Relaxed structures from a DFT study of Ti(NMe2)4 adsorbed on fluorinated bixbyite Y2O3(111), with 3.1 bridging F per nm²

They can include metastable forms and reference structures, such as a clean host or a free molecule. Learned potentials proposed many of the starting structures, and made any amorphous part.

A slab (C8F12H24N4O66TiY48), relaxed in r2SCAN+rVV10 with the first 43 atoms held:
163
Lattice="14.9658 0 0 -7.4829 12.9608 0 0 0 33" pbc="T T F"
F 4.047 0.017 5.001
F 12.923 3.493 5
F 5.474 9.456 5.006
F 0.049 6.609 5.212
F -1.782 9.61 5.212
F 1.732 9.696 5.212
O 3.622 6.319 5.573
O -3.82 6.661 5.574
O 0.197 12.935 5.573
O 10.936 0.109 5.799
O 9.258 3.16 5.781
O 2.113 3.43 5.799
O 5.593 3.358 5.781
O 7.597 6.435 5.781
O 9.4 9.412 5.8
Y -1.974 5.538 6.064
Y 3.67 8.479 6.064
Y -1.698 11.896 6.064
Y 3.773 2.04 6.223
Y 7.346 2.067 6.154
Y 11.31 2.242 6.223
Y 9.499 5.325 6.154
Y 5.602 5.561 6.154
Y 7.366 8.671 6.223
Y 0 8.637 6.348
Y 1.764 5.469 6.401
Y -3.626 8.694 6.401
Y 1.86 11.75 6.401
Y 0.272 2.369 6.498
Y -5.563 11.536 6.499
Y 5.291 12.004 6.497
O 1.866 0.789 6.745
O 13.347 1.215 6.743
O 7.237 10.947 6.746
O 5.519 0.789 7.097
O 11.52 4.381 7.097
O -0.263 4.499 7.071
O 5.409 7.783 7.095
O 3.713 10.479 7.072
O -3.451 10.934 7.072
O -1.658 7.551 7.281
O 1.77 7.746 7.28
O -0.112 10.617 7.281
O 7.583 2.308 8.302
O 5.692 5.234 8.293
O 9.162 5.392 8.29
O 7.752 8.578 8.449
O 11.033 1.944 8.462
O 3.643 2.412 8.466
O 2.027 5.157 8.616
O -4.041 8.624 8.618
O 1.998 12.161 8.618
O 0.258 2.136 8.727
O -5.737 11.661 8.73
O 5.5 12.103 8.713
Y 2.128 0.921 9.111
Y 13.092 1.366 9.082
Y 7.23 10.651 9.083
Y 5.632 1.33 9.199
Y 10.993 4.207 9.182
Y 5.816 7.405 9.183
Y 0.005 4.322 9.299
Y 7.481 4.313 9.334
Y -3.721 10.783 9.329
Y 3.729 10.799 9.288
Y 3.962 4.428 9.441
Y 9.324 7.3 9.428
Y 9.134 1.225 9.48
Y 1.86 7.295 9.513
Y -2.121 7.697 9.507
Y 0.228 10.974 9.517
O -0.25 6.486 9.893
O 1.97 9.52 9.886
O -1.725 9.901 9.872
O 12.944 3.482 9.991
O 5.474 9.454 9.976
O -3.442 12.956 10.064
O 7.194 0.088 10.203
O 11.3 6.208 10.159
O 3.916 6.691 10.167
O 5.772 3.242 10.34
O 9.286 3.399 10.366
O 7.372 6.319 10.362
O 13.179 0.886 11.307
O 7.589 10.974 11.299
O 1.677 1.084 11.351
O 0.28 4.138 11.529
O 3.439 4.258 11.537
O 9.421 7.851 11.496
O 3.79 11.135 11.489
O 9.561 0.85 11.589
O -3.97 10.628 11.603
O 1.61 7.455 11.839
O 0.225 10.733 11.801
O -1.883 7.82 11.856
Y -0.255 6.262 12.117
Y 2.179 9.664 12.118
Y -1.752 3.164 12.198
Y 5.612 9.854 12.178
Y -1.859 9.997 12.164
Y 7.466 12.956 12.212
Y -3.888 12.864 12.288
Y 3.626 6.422 12.395
Y -3.793 6.584 12.393
Y 11.346 0.15 12.533
Y 1.972 3.086 12.54
Y 9.387 3.087 12.508
Y 5.461 3.356 12.476
Y 7.616 6.577 12.508
Y 9.153 9.689 12.532
Y 0.177 12.958 12.504
O 7.376 2.264 12.782
O -2.107 5.199 12.805
O 4 8.562 12.806
O 9.37 5.282 12.881
O 5.682 5.513 12.878
O 3.85 1.958 13.046
O 7.262 8.674 13.045
O 11.377 2.306 13.068
O -1.916 12.118 13.082
F -5.786 11.971 13.324
F -0.05 2.016 13.389
F 5.762 11.9 13.389
F 2.135 11.908 13.517
F 1.973 5.17 13.593
F -4.245 8.477 13.679
H 0.402 8.775 13.847
H 0.724 10.473 14.338
C 0.173 9.566 14.595
H 5.525 1.366 14.715
N -1.268 9.798 14.677
H -1.628 7.716 14.816
N 7.196 0.108 15.029
Ti -1.831 11.743 15.117
H 2.113 0.582 15.162
H 6.977 2.202 15.244
H -4.084 10.154 15.311
N -3.724 12.238 15.322
C 6.396 1.283 15.377
C -1.832 8.644 15.378
H -5.527 11.152 15.448
H 3.649 1.375 15.521
H -2.909 8.714 15.476
H 0.582 9.178 15.537
C 3.059 0.484 15.717
H 9.043 0.849 15.722
C -4.477 11.07 15.756
H 1.381 12.061 15.841
C 8.327 0.042 15.943
H 6.053 1.246 16.424
H -1.389 8.526 16.373
H 2.781 0.465 16.782
H -4.462 10.951 16.849
H 8.011 0.159 16.988
H 0.136 10.262 16.992
N -1.607 11.455 17.065
C -0.556 10.695 17.709
H -3.158 12.732 17.701
C -2.358 12.121 18.108
H -0.97 9.879 18.32
H 0.037 11.323 18.391
H -1.709 12.778 18.709
H -2.801 11.397 18.811

A slab (C8F12H24N4O66TiY48), relaxed in r2SCAN+rVV10 with the first 43 atoms held:
163
Lattice="14.9658 0 0 -7.4829 12.9608 0 0 0 33" pbc="T T F"
F 4.047 0.017 5.001
F 12.923 3.493 5
F 5.474 9.456 5.006
F 0.049 6.609 5.212
F -1.782 9.61 5.212
F 1.732 9.696 5.212
O 3.622 6.319 5.573
O -3.82 6.661 5.574
O 0.197 12.935 5.573
O 10.936 0.109 5.799
O 9.258 3.16 5.781
O 2.113 3.43 5.799
O 5.593 3.358 5.781
O 7.597 6.435 5.781
O 9.4 9.412 5.8
Y -1.974 5.538 6.064
Y 3.67 8.479 6.064
Y -1.698 11.896 6.064
Y 3.773 2.04 6.223
Y 7.346 2.067 6.154
Y 11.31 2.242 6.223
Y 9.499 5.325 6.154
Y 5.602 5.561 6.154
Y 7.366 8.671 6.223
Y 0 8.637 6.348
Y 1.764 5.469 6.401
Y -3.626 8.694 6.401
Y 1.86 11.75 6.401
Y 0.272 2.369 6.498
Y -5.563 11.536 6.499
Y 5.291 12.004 6.497
O 1.866 0.789 6.745
O 13.347 1.215 6.743
O 7.237 10.947 6.746
O 5.519 0.789 7.097
O 11.52 4.381 7.097
O -0.263 4.499 7.071
O 5.409 7.783 7.095
O 3.713 10.479 7.072
O -3.451 10.934 7.072
O -1.658 7.551 7.281
O 1.77 7.746 7.28
O -0.112 10.617 7.281
O 7.594 2.321 8.31
O 5.715 5.241 8.304
O 9.174 5.422 8.316
O 11.024 1.945 8.469
O 3.651 2.428 8.457
O 7.778 8.573 8.482
O 2.05 5.156 8.607
O -4.044 8.603 8.633
O 1.989 12.158 8.618
O 0.254 2.135 8.709
O -5.748 11.671 8.709
O 5.495 12.101 8.707
Y 2.121 0.931 9.09
Y 13.095 1.358 9.075
Y 7.235 10.657 9.08
Y 5.638 1.342 9.186
Y 10.985 4.215 9.205
Y 5.857 7.406 9.192
Y 0.013 4.319 9.277
Y -3.734 10.789 9.284
Y 3.72 10.806 9.279
Y 7.495 4.327 9.373
Y 9.142 1.23 9.483
Y 3.979 4.43 9.453
Y 1.889 7.288 9.5
Y 9.353 7.287 9.541
Y -2.114 7.67 9.525
Y 0.22 10.923 9.508
O -0.215 6.483 9.874
O 1.972 9.514 9.876
O -1.76 9.894 9.891
O 4.035 0.019 9.99
O 12.949 3.468 9.954
O 5.466 9.469 9.959
O 7.202 0.04 10.164
O 11.314 6.201 10.214
O 3.949 6.689 10.173
O 5.773 3.238 10.358
O 9.274 3.434 10.441
O 7.406 6.327 10.424
O 13.19 0.857 11.308
O 1.649 1.091 11.326
O 7.616 10.998 11.302
O 0.299 4.094 11.474
O -4.085 10.67 11.474
O 3.745 11.141 11.491
O 9.54 0.843 11.588
O 3.441 4.265 11.556
O 9.502 7.781 11.695
O 1.656 7.456 11.818
O 0.189 10.618 11.836
O -1.799 7.797 11.868
Y -1.738 3.128 12.136
Y -0.173 6.222 12.097
Y 2.166 9.642 12.114
Y 5.588 9.881 12.145
Y -1.997 10.009 12.135
Y -3.874 12.896 12.188
Y 7.483 12.956 12.245
Y 3.652 6.424 12.387
Y 0.076 12.867 12.38
Y 11.313 0.139 12.541
Y 1.956 3.08 12.537
Y 5.432 3.313 12.503
Y -3.639 6.624 12.547
Y 9.17 9.736 12.517
Y 9.32 2.981 12.619
Y 7.611 6.607 12.629
O -2.023 5.165 12.703
O 7.284 2.112 12.777
O 4.013 8.565 12.82
O -1.961 12.135 12.822
O 5.691 5.479 12.921
O 7.226 8.713 12.929
O 11.386 2.302 13.048
O 3.794 1.96 13.061
O 9.398 5.256 13.191
F -0.056 2.025 13.394
F 5.745 11.897 13.393
F -5.71 11.975 13.406
F 1.845 5.218 13.531
F -3.737 8.92 13.504
F 2.03 11.956 13.553
H 11.516 3.943 14.821
H 9.658 8.128 14.793
H 9.1 1.222 14.983
H 7.001 4.247 15.043
H -1.956 4.807 15.005
H 8.062 8.883 15.043
H 6.958 2.494 15.142
N 8.899 3.323 15.118
N 11.296 6.047 15.086
Ti 9.414 5.302 15.24
N 8.066 6.789 15.206
H 6.132 7.617 15.244
C 11.977 4.779 15.367
C 8.734 8.081 15.376
H 10.558 2.078 15.509
C 7.494 3.381 15.505
C 9.47 2.072 15.589
H 6.205 5.911 15.689
C 6.725 6.862 15.779
H -2.037 7.138 15.837
H -3.555 8.03 15.814
C -3.123 7.048 15.992
H 11.986 4.561 16.441
H 9.012 8.296 16.416
H 9.187 1.841 16.624
H 7.368 3.459 16.595
H 6.742 7.145 16.839
H -3.284 6.771 17.044
N 9.434 5.215 17.23
H 10.459 3.368 17.358
H 8.539 7.066 17.714
C 9.988 4.113 17.991
C 8.967 6.191 18.189
H 9.213 3.608 18.592
H 10.749 4.468 18.704
H 9.783 6.534 18.846
H 8.197 5.762 18.85

A slab (C8F12H24N4O66TiY48), relaxed in r2SCAN+rVV10 with the first 43 atoms held:
163
Lattice="14.9658 0 0 -7.4829 12.9608 0 0 0 33" pbc="T T F"
F 4.047 0.017 5.001
F 12.923 3.493 5
F 5.474 9.456 5.006
F 0.049 6.609 5.212
F -1.782 9.61 5.212
F 1.732 9.696 5.212
O 3.622 6.319 5.573
O -3.82 6.661 5.574
O 0.197 12.935 5.573
O 10.936 0.109 5.799
O 9.258 3.16 5.781
O 2.113 3.43 5.799
O 5.593 3.358 5.781
O 7.597 6.435 5.781
O 9.4 9.412 5.8
Y -1.974 5.538 6.064
Y 3.67 8.479 6.064
Y -1.698 11.896 6.064
Y 3.773 2.04 6.223
Y 7.346 2.067 6.154
Y 11.31 2.242 6.223
Y 9.499 5.325 6.154
Y 5.602 5.561 6.154
Y 7.366 8.671 6.223
Y 0 8.637 6.348
Y 1.764 5.469 6.401
Y -3.626 8.694 6.401
Y 1.86 11.75 6.401
Y 0.272 2.369 6.498
Y -5.563 11.536 6.499
Y 5.291 12.004 6.497
O 1.866 0.789 6.745
O 13.347 1.215 6.743
O 7.237 10.947 6.746
O 5.519 0.789 7.097
O 11.52 4.381 7.097
O -0.263 4.499 7.071
O 5.409 7.783 7.095
O 3.713 10.479 7.072
O -3.451 10.934 7.072
O -1.658 7.551 7.281
O 1.77 7.746 7.28
O -0.112 10.617 7.281
O 7.6 2.309 8.302
O 5.709 5.233 8.295
O 9.169 5.399 8.302
O 11.041 1.945 8.475
O 3.652 2.421 8.453
O 7.752 8.584 8.461
O 2.043 5.149 8.606
O -4.048 8.616 8.614
O 2.008 12.155 8.628
O 0.258 2.144 8.717
O -5.748 11.67 8.717
O 5.492 12.106 8.726
Y 2.123 0.931 9.092
Y 13.104 1.366 9.093
Y 7.231 10.661 9.09
Y 5.633 1.34 9.175
Y 10.992 4.204 9.19
Y 5.818 7.414 9.187
Y 0.022 4.33 9.29
Y 7.485 4.314 9.343
Y -3.74 10.79 9.301
Y 3.715 10.809 9.334
Y 3.978 4.422 9.441
Y 9.154 1.22 9.495
Y 1.882 7.282 9.504
Y 9.322 7.302 9.454
Y -2.127 7.697 9.5
Y 0.254 10.932 9.508
O -0.245 6.5 9.868
O 1.981 9.491 9.866
O -1.742 9.917 9.869
O 4.036 0.007 9.996
O -2.003 3.497 9.971
O 5.467 9.479 9.991
O 7.201 0.074 10.145
O 11.3 6.207 10.174
O 3.934 6.669 10.156
O 5.798 3.222 10.368
O 9.272 3.388 10.384
O 7.374 6.33 10.374
O 13.223 0.89 11.333
O 1.666 1.093 11.323
O 7.627 10.975 11.313
O 0.307 4.175 11.523
O 3.456 4.232 11.524
O 9.434 7.843 11.543
O -4.023 10.638 11.527
O 9.54 0.81 11.63
O 3.709 11.134 11.633
O 1.636 7.389 11.843
O -1.876 7.837 11.826
O 0.227 10.685 11.78
Y -0.267 6.289 12.088
Y -1.908 10.041 12.101
Y -1.714 3.197 12.167
Y 2.153 9.552 12.185
Y 5.624 9.861 12.184
Y -3.875 12.888 12.198
Y -7.458 12.953 12.243
Y 0.028 12.955 12.35
Y 3.659 6.368 12.391
Y -3.774 6.595 12.405
Y 9.352 3.078 12.528
Y 5.449 3.318 12.517
Y 7.617 6.58 12.525
Y 9.181 9.705 12.549
Y 11.385 0.223 12.599
Y 1.98 3.086 12.552
O -2.081 5.226 12.819
O 4.066 8.495 12.756
O -1.954 12.153 12.843
O 7.337 2.202 12.9
O 11.387 2.414 12.929
O 9.37 5.284 12.904
O 5.706 5.477 12.899
O 3.813 1.951 13.063
O 7.28 8.687 13.077
F -0.036 2.034 13.395
F 5.822 11.872 13.374
F -5.692 11.983 13.408
F -4.026 8.621 13.62
F 2.1 5.106 13.657
F 1.529 12.071 13.877
H -0.332 8.849 14.108
H -0.253 10.611 14.409
C 0.129 9.643 14.738
N 1.59 9.58 14.668
H 9.21 1.294 14.835
H 1.463 7.462 14.763
H 4.569 9.424 14.769
N 10.989 0.146 15.095
H 10.674 2.24 15.171
H 3.043 8.126 15.169
C 1.974 8.299 15.267
C 10.143 1.311 15.409
H 12.762 1.264 15.395
Ti 2.386 11.359 15.539
H 5.818 10.278 15.716
H 5.444 12.479 15.652
H 7.582 0.305 15.771
C 12.259 0.365 15.787
H -0.248 9.455 15.754
C 4.87 9.725 15.777
H 1.704 8.236 16.332
H 5.07 8.798 16.334
N 3.838 10.507 16.422
H 9.869 1.343 16.474
H -0.972 12.127 16.595
C -0.019 12.668 16.673
H 12.12 0.533 16.866
N 1.086 11.745 16.852
H 7.388 0.398 17.524
C 4.193 10.819 17.794
H 5.198 11.259 17.845
H -0.095 10.414 17.983
C 0.889 10.899 18.016
H 1.647 10.118 18.067
H 3.496 11.532 18.235
H 4.2 9.911 18.413
H 0.936 11.487 18.943
